r2SCAN run on Ba₂Si(BF₄)₂F₆ in P1, (1 1̄ 0) slab finished: surface formation energy = 0.3 J/m²
r2SCAN run on Sr3LaScAs4 in Pnma finished: cell volume per atom = 31 Å^3/atom
r2SCAN run on CoPt₃ in P6₃/mmc (remark: the magnetic order is undecided) finished: max. atomic moment = 2.30 μB, μ_0M_s = 0.65 T, absolute value of the spin polarization at EF = 27 %, min(E_non-FM) − EFM = 1 meV per magnetic atom; vs experiment: CoPt3 (Cu3Au type, Pm-3m): ordered moment = 1.64 μB (for Co, atomically ordered); CoPt3 (Pm-3m): saturation magnetisation = 0.377 T
r2SCAN run on Mn₉Cu₃Ga₄ in P4/mmm finished: max. atomic moment = 3.83 μB, μ_0M_s = 0.00 T, absolute value of the spin polarization at EF = 0.00 %
r2SCAN run on SrTh₂H₆ in P4/nmm finished: incompressibility = 66 GPa
r2SCAN run on GaRuO₃ in P2/c finished: density = 7.22 g/cm3, energy above the convex hull of competing phases = 86 meV/atom, cohesion energy = 5.03 eV atom⁻¹
r2SCAN run on YInW2N6 in C2, no spin finished: calculated band gap = 0.0 eV
r2SCAN+rVV10 run on MoOCl₂ in Immm finished: max. atomic moment = 0.90 μB, μ_0M_s = 0.00 T, absolute value of the spin polarization at EF = 0.00 %
r2SCAN run on W₂RuC in P6̄m2, spin-unpolarized finished: cell volume per atom = 13 Å^3/atom
r2SCAN run on Co₄Sn₅ in C2/m (remark: the magnetic order is undecided) finished: max. atomic moment = 1.92 μB, absolute value of the spin polarization at EF = 54 %
r2SCAN run on LiY₄Co₃C₄ in Fmmm finished: density = 5.19 g/cm3, energy above the convex hull of competing phases = 53 meV/atom, cohesion energy = 5.53 eV atom⁻¹, DOS at the Fermi level = 0.27 per eV per atom
r2SCAN run on BaBiCuF7 in P-1 finished: formation enthalpy = -2.8 eV atom⁻¹
HSE06 run on KLaGe in Pnma finished: calculated minimum direct band gap = 1.04 eV, calculated energy gap including spin-orbit interaction = 1.04 eV
r2SCAN+U run on CuHgO₂ in P4₁2₁2 finished: max. atomic moment = 0.62 μB, μ_0M_s = 0.00 T, min(E_non-FM) − EFM = -114.3 meV per magnetic atom
r2SCAN+rVV10 run on PtTiF7 in P2/c finished: total magnetic moment per atom = 0.0 Bohr magnetons per atom
r2SCAN run on Ba₂SnTe₃ in P3̄m1 finished: incompressibility = 34 GPa